First-principles data

Q: What does DFT-PBE give for the (010) surface of ZrTa3C4 (space group P21/m) (8.0 Å film)?
A: The γ$_{surf}$ is 3.26 J m⁻².

Q: What does DFT-PBEsol give for the Ag$_2$GeS$_3$(100) surface (space group Cmc2$_1$) (17.5 Å film)?
A: The γ$_{surf}$ is 0.17 J m⁻².

Q: What does DFT-PBE give for the TiAl$_4$(100) surface (space group C2/m) (3.6 Å film)?
A: The γ$_{surf}$ is 1.44 J m⁻².

Q: What does DFT-PBE give for the (110) surface of Hf2Ta3C5 (space group I4/mmm) (9.1 Å film)?
A: The γ$_{surf}$ is 1.49 J m⁻².

Task: estimate the PET-MAD-S 1.6 (machine-learned potential) result for the (001) surface of FeSi-type OsSi (space group P213) (9.5 Å film).
Answer: γ$_{surf}$ 3.14 J m⁻²

In experiments on NbC (Fm-3m), the mean surface energy is 2.35 J/m².
Task: estimate the DFT-PBEsol result for the B1 NbC(001) surface (4.4 Å film).
Answer: γ$_{surf}$ 1.82 J m⁻²

Q: What does DFT-PBEsol give for the ordered ZnSe$_{0.5}$S$_{0.5}$(11$\bar{2}$0) surface (space group P3m1) (3.9 Å film)?
A: The γ$_{surf}$ is 0.34 J m⁻².

Q: What does DFT (r2SCAN) give for the (11-20) surface of Rb2PdC2 (space group P-3m1) (5.3 Å film)?
A: The γ$_{surf}$ is 0.26 J m⁻².

Q: What does MEAM (force field) give for the MgAl(10$\bar{1}$0) surface (space group R$\bar{3}$m) (14.0 Å film)?
A: The γ$_{surf}$ is 0.65 J m⁻².

Q: What does DFT-PBEsol give for the (001) surface of C54 TiSi2 (space group Fddd) (10.6 Å film)?
A: The γ$_{surf}$ is 2.14 J m⁻².

Task: estimate the PET-OMat-S (machine-learned potential) result for the AuAg$_3$(11$\bar{2}$0) surface (space group R$\bar{3}$m) (7.2 Å film).
Answer: γ$_{surf}$ 0.86 J m⁻²

Task: estimate the optB88-vdW result for the CsCl-type NiAl(110) surface (8.2 Å film).
Answer: γ$_{surf}$ 1.65 J m⁻²

Task: estimate the DFT (LDA) result for the Ti$_2$Ag(110) surface (space group I4/mmm) (12.1 Å film).
Answer: γ$_{surf}$ 2.20 J m⁻²

Q: What does MACE-MPA-0 (machine-learned potential) give for the CuZn(10$\bar{1}$0) surface (space group R$\bar{3}$m) (4.5 Å film)?
A: The γ$_{surf}$ is 0.95 J m⁻².

Task: estimate the BLYP result for the (10-10) surface of L11 PtCu (space group R-3m) (6.2 Å film) (remark: doubtful: it includes the strain energy of another functional's geometry).
Answer: γ$_{surf}$ 1.36 J m⁻²

Task: estimate the PET-OMat-S (machine-learned potential) result for the GdNiSi(100) surface (space group P4/nmm) (10.1 Å film).
Answer: γ$_{surf}$ 1.11 J m⁻²

Q: What does DFT-PBEsol give for the Rb$_2$CO$_3$(10$\bar{1}$1) surface (space group P6$_3$/mcm) (6.1 Å film)?
A: The γ$_{surf}$ is 0.22 J m⁻².

Task: estimate the DFT (LDA) result for the (010) surface of NiAl3 (space group C2/m) (8.3 Å film).
Answer: γ$_{surf}$ 1.33 J m⁻²

Task: estimate the DFT (r2SCAN) result for the (11-20) surface of YAlO3 (space group R-3c) (10.5 Å film).
Answer: γ$_{surf}$ 1.53 J m⁻²

Q: What does rVV10 give for the (110) facet of tetrataenite (NiFe) (10.7 Å film) (remark: doubtful: it includes the strain energy of another functional's geometry)?
A: The γ$_{surf}$ is 2.59 J m⁻².

Q: What does DFT-PBEsol give for the zinc blende AlAs(110) surface (space group F$\bar{4}$3m) (8.0 Å film)?
A: The γ$_{surf}$ is 0.80 J m⁻².

Task: estimate the MACE-MPA-0 (machine-learned potential) result for the (100) surface of TiSiO4 (space group Pmn21) (4.2 Å film).
Answer: γ$_{surf}$ 1.61 J m⁻²

Q: What does DFT-PBEsol give for the GeSb$_2$Se$_4$(11$\bar{2}$0) surface (space group R$\bar{3}$m) (5.7 Å film) (remark: doubtful: the cell's symmetry or starting geometry may have kept it from a lower structure)?
A: The γ$_{surf}$ is 0.26 J m⁻².

Experimentally, SiO2 (quartz, P3121) has a mean surface energy of 0.78 J/m² (powder).
Task: estimate the PET-OMAD-S (machine-learned potential) result for the (0001) facet of quartz (SiO$_2$) (space group P3$_1$21) (9.1 Å film).
Answer: γ$_{surf}$ 2.34 J m⁻²

Task: estimate the DFT-PBE result for the BaSrCuO$_3$(010) surface (space group Imm2) (8.1 Å film).
Answer: γ$_{surf}$ 0.87 J m⁻²

Task: estimate the DFT (r2SCAN) result for the ordered InAs$_{0.4}$Sb$_{0.6}$(11$\bar{2}$0) surface (space group R3m) (6.7 Å film).
Answer: γ$_{surf}$ 0.48 J m⁻²

Q: What does SevenNet-0 (machine-learned potential) give for the LaCuOSe(100) surface (space group P4/nmm) (6.1 Å film)?
A: The γ$_{surf}$ is 0.69 J m⁻².

Q: What does PET-MAD-S 1.6 (machine-learned potential) give for the (11-20) surface of TiWCN (space group P3m1) (8.6 Å film)?
A: The γ$_{surf}$ is 3.40 J m⁻².

Task: estimate the DFT-PBE result for the MoRe(10$\bar{1}$0) surface (space group R$\bar{3}$m) (6.4 Å film).
Answer: γ$_{surf}$ 2.91 J m⁻²

Task: estimate the optB88-vdW result for the Ta$_2$NbC$_3$(10$\bar{1}$0) surface (space group P$\bar{3}$m1) (11.0 Å film) (remark: doubtful: it includes the strain energy of another functional's geometry).
Answer: γ$_{surf}$ 3.58 J m⁻²

Q: What does DFT-PBE give for the ordered MnS$_{0.5}$Te$_{0.5}$(11$\bar{2}$0) surface (space group R3m) (4.2 Å film)?
A: The γ$_{surf}$ is 0.27 J m⁻².

Task: estimate the DFT-PBEsol result for the (110) surface of β-HgS (space group F-43m) (10.4 Å film).
Answer: γ$_{surf}$ 0.25 J m⁻²